Simulation summary

Q: What does rev-vdW-DF2 give for the elementary step Ru(C2H5)F4* → Ru(C2H4)F4* + H* at the Al/Ru-terminated (110) surface of RuAl (remark: this method missed its lab check)?
A: The reaction barrier measured from the adsorbed reactant is 1.05 eV.

Q: What does optB88-vdW//rev-vdW-DF2 give for CH2CCHC(a) → CH2C(a) + CHC(a) on carbon-precovered iridium (111) at 3.9 C nm⁻² (surface cell area 1.03 nm²) (remark: the same calculation in rev-vdW-DF2 missed its lab check on clean surfaces' barriers; the layer rearranges into a higher form than its reference, and a lower one may exist; the search may have missed a lower arrangement of the layer)?
A: The reaction barrier measured from the adsorbed reactant is 1.64 eV, the Ea of the reverse step, with the products adsorbed apart as the reference is 1.01 eV and the change in transition-state energy from the clean surface, with both energies relative to the gas is 1.00 eV.

Task: estimate the rev-vdW-DF2 result for the reaction Si2Cl6* → 2 SiCl3* on Si-terminated C54-TiSi2(111) precovered with 5.1 I per nm² (surface cell area 1.36 nm²) (remark: this method missed its lab check on clean surfaces' barriers; the surface itself rearranges; the barrier may be too low, as DFT didn't follow the whole path).
Answer: reaction barrier measured from the adsorbed reactant 2.14 eV and ETS relative to the gas-phase reactant 1.64 eV

Q: What does rev-vdW-DF2 give for the elementary step CH3CH2CHC* → CH3CHCHC* + H* at the Co/Si-terminated (110) surface of CoSi2 (remark: this method missed its lab check)?
A: The reaction barrier measured from the adsorbed reactant is 0.90 eV.